Computed values

- bare Rh(111), Cl atom (bonded to 3 Rh of the surface) of the adsorbed product of the step TaCl5 → TaCl4* + Cl*, coverage 1.01 per nm²: r²SCAN on r²SCAN+rVV10 geometries (remark: the product may have lower forms) net Bader charge of the chlorine atom in the ground state -0.39 e, QTAIM charge of Cl in the presence of the core hole, including the hole's charge 0.00 e, gain in QTAIM electron population of the adsorbate due to the core hole (exaggerates the charge transfer) 0.68
- F-covered AlN(0001) (3 F per 4 topmost Al), Cl atom (bonded to Al, and to Al of the surface; Cl-Al 2.56 Å, Cl-surface Al 2.21 Å) of intact adsorbed AlCl3, at a coverage of 1.00/nm²: r²SCAN on r²SCAN+rVV10 geometries (remark: the slab has an unscreened polarization field; partly dissociated, with a bond stretched by over 18%; at best metastable, as a reacted form is lower; a bond of the surface opens) net Bader charge of the chlorine atom in the ground state -0.79 e, QTAIM charge of Cl in the presence of the core hole, including the hole's charge -0.01 e, gain in QTAIM electron population of the adsorbate due to the core hole (exaggerates the charge transfer) 0.17
- Si(100)-(2×1), with one OH and one H on each dimer, and every OH on the same side of the row, Cl atom (in Cl2S, which has no bond to the surface; bonded to S; one of 2 alike) of reacted SOCl2 (split into Cl2S (with no bond to the surface) and O (on Si)), coverage 0.85 per nm²: r²SCAN on r²SCAN+rVV10 geometries (remark: the surface is metastable, as it has a lower form; other products may be lower; less sure, as electrons probably drifted into a level that the hole pulls down) QTAIM charge of Cl in the presence of the core hole, including the hole's charge 0.24 e, gain in QTAIM electron population of the adsorbate due to the core hole (exaggerates the charge transfer) 0.29
- (0001)-oriented hexagonal La₂O₃ with a hydroxylated surface carrying 10.0 OH sites per nm², Cl atom (bonded to Mo, and to La of the surface; accepting 2 H bonds from O) of intact adsorbed MoO2Cl2, at a coverage of 0.83/nm²: r²SCAN on r²SCAN+rVV10 geometries (remark: one of several forms of this termination; the surface is metastable, as it has a lower form; partly dissociated, with a bond stretched by over 18%; a bond of the surface opens) net Bader charge of the chlorine atom in the ground state -0.72 e
- (101) surface of α-cristobalite SiO₂ with OCH₃ at a coverage of 4.9 nm⁻², Cl atom (bonded to C of the surface) of reacted AlCl3 (split into AlCl2 (on O) and CH3Cl (with CH3 from the slab, with no bond to the surface)), at a coverage of 0.61/nm²: r²SCAN on r²SCAN+rVV10 geometries (remark: other products may be lower) net Bader charge of the chlorine atom in the ground state -0.30 e, QTAIM charge of Cl in the presence of the core hole, including the hole's charge 0.27 e, gain in QTAIM electron population of the adsorbate due to the core hole (exaggerates the charge transfer) 0.42
- clean Ge(100)-p(2×2) with buckled dimers, Cl atom (bonded to Ta; Cl-Ta 2.33 Å; one of 3 alike) of intact adsorbed TaCl5, at a coverage of 0.78/nm²: r²SCAN on r²SCAN+rVV10 geometries net Bader charge of the chlorine atom in the ground state -0.55 e, highest minus lowest initial-state Cl 2p3/2 core-level shift (CLS) among like atoms 0.07 eV
- dimerized (100) surface of Si₀.₅Ge₀.₅ with (2×1) periodicity and one chlorine atom adsorbed on each dimer atom, surface Cl atom (bonded to Al of the adsorbate; 0.4 Å below the adsorbate-free surface's top heavy atom) beside reacted AlMe2Cl (split into CH3AlCl2 (with Cl from the slab, on Cl) and CH3 (on Si)), at a coverage of 0.82/nm²: r²SCAN on r²SCAN+rVV10 geometries (remark: one random arrangement of the alloy; other products may be lower) net Bader charge of the chlorine atom in the ground state -0.82 e, QTAIM charge of Cl in the presence of the core hole, including the hole's charge -0.05 e
- bare (111) slab of bixbyite-phase In₂O₃, Cl atom (bonded to 2 In of the surface) of reacted TaCl5 (split into Cl4Ta (on In and O) and Cl (on In)), at a coverage of 0.56/nm²: r²SCAN on r²SCAN+rVV10 geometries (remark: other products may be lower) net Bader charge of the chlorine atom in the ground state -0.62 e, QTAIM charge of Cl in the presence of the core hole, including the hole's charge 0.04 e, gain in QTAIM electron population of the adsorbate due to the core hole (exaggerates the charge transfer) 0.27
- bare W(110) slab, Cl atom (bonded to 3 W of the surface; one of 3 alike) of reacted WOCl4 (split into ClOW (on W) and 3 × Cl (on W)), at a coverage of 0.88/nm²: r²SCAN on r²SCAN+rVV10 geometries (remark: other products may be lower) net Bader charge of the chlorine atom in the ground state -0.64 e, QTAIM charge of Cl in the presence of the core hole, including the hole's charge -0.13 e, gain in QTAIM electron population of the adsorbate due to the core hole (exaggerates the charge transfer) 0.56
- hydroxylated wurtzite ZnO(10-10) with 3.0 terminal OH, 3.0 bridging OH and 3.0 H₂O per nm², Cl atom (in Cl3Si; bonded to Si; one of 3 alike) of the adsorbed product of the step O-H* + SiCl4 → O-SiCl3* + HCl, at a coverage of 0.75/nm²: r²SCAN on r²SCAN+rVV10 geometries (remark: the product may have lower forms) net Bader charge of the chlorine atom in the ground state -0.75 e, QTAIM charge of Cl in the presence of the core hole, including the hole's charge 0.01 e, gain in QTAIM electron population of the adsorbate due to the core hole (exaggerates the charge transfer) 0.13, highest minus lowest initial-state Cl 2p3/2 core-level shift (CLS) among like atoms 0.13 eV
- bare m-HfO₂(-111) surface, Cl atom (in Cl3Zr; bonded to Zr, and to Hf of the surface; one of 2 alike) of the adsorbed product of the step ZrCl4 → ZrCl3* + Cl*, at a coverage of 0.76/nm²: r²SCAN on r²SCAN+rVV10 geometries (remark: the product may have lower forms) net Bader charge of the chlorine atom in the ground state -0.66 e, QTAIM charge of Cl in the presence of the core hole, including the hole's charge 0.03 e, gain in QTAIM electron population of the adsorbate due to the core hole (exaggerates the charge transfer) 0.21
- bare Pd(111) slab, Cl atom (in Cl3Si; bonded to Si; one of 2 alike) of reacted SiCl4 (split into Cl3Si (on Pd) and Cl (on Pd)), at a coverage of 0.95/nm²: r²SCAN on r²SCAN+rVV10 geometries (remark: other products may be lower) net Bader charge of the chlorine atom in the ground state -0.69 e, QTAIM charge of Cl in the presence of the core hole, including the hole's charge -0.05 e, gain in QTAIM electron population of the adsorbate due to the core hole (exaggerates the charge transfer) 0.61